SrCuTeF in P4/nmm, (101) surface, ending in Te over CuF by DFT-r2SCAN → outward shift δz of outer Te atoms with respect to mid-slab 0.13 angstrom